Simulation summary

At the DFT-PBEsol level, a 2D slab of HfSe2 (hafnium diselenide) (in-plane strain: +1%, biaxial) shows a strain-induced change in total energy of 2.558 meV atom⁻¹ and an average in-plane stress σ2D (+ tensile, − compressive) of 1.065 N/m.
According to SCAN, a 2D slab of W4Te3S5 (in-plane strain: +0.75%, biaxial) has an electronic density of states near the Fermi level (within about 0.2 eV) of 0.182 states/eV per atom.
At the DFT (LDA) level, trigonal ScBN2 (space group P3m1) shows a reciprocal of the direction-averaged inverse hole effective mass of 1.081 m_e.
According to DFT (r2SCAN), rhombohedral Ca2LaRuO6 (space group R-3) has a largest local magnetic moment (spin contribution) of 2.110 μ_B.
According to optB88-vdW, SrPCl (space group I4mm) (remark: without LO-TO splitting) has a highest-frequency Γ mode without LO–TO splitting of 300 1/cm.
At the DFT (r2SCAN) level, tetragonal SrSnZr2O6 (space group P4/mmm) (remark: doubtful: it includes the strain energy of another functional's geometry) shows an E_form of -3.1 eV per atom.
According to DFT-PBEsol, tetragonal SnSi4C5 (space group I-4m2) (at 10 gigapascals) (remark: doubtful) has a mean electronic dielectric constant ε∞ of 7.456.
According to DFT-PBEsol, hexagonal HgZnSe2 (space group P63mc) has a C44 of 17.48 GPa, a Poisson's ratio from the Hill-averaged bulk and shear moduli of 0.348, a speed of sound (longitudinal, polycrystalline) of 3.434 km/s, a transverse sound velocity vt of the polycrystalline aggregate of 1.656 km/s and a Debye temperature from elastic wave velocities of 188.1 K.
At the r2SCAN+D3(BJ) level, BAlAsSb (space group R3m) shows an E_form of -0.1 eV per atom.
According to DFT-PBE, InGaPAs (space group Pmm2) (+1.2% uniaxial strain along [010]) has a softest optical mode frequency at q = 0 (negative if unstable) of 62.98 1/cm.
At the PBE0@PBE level, orthorhombic Al4P2AsSb (space group Pmm2) ([001] axis strained uniaxially by -1.5%) shows a calculated energy gap of 1.9 eV.
At the DFT-PBE level, orthorhombic Sn3Ge3Si4 (space group Imm2) (biaxially strained by -1.5% in the (001) plane) shows an electronic density of states near the Fermi level (within about 0.2 eV) of 0.093 states/eV per atom, a strain-induced change in total energy of 4.026 meV atom⁻¹ and a mean in-plane normal stress in the tension-positive convention of -1.627 GPa.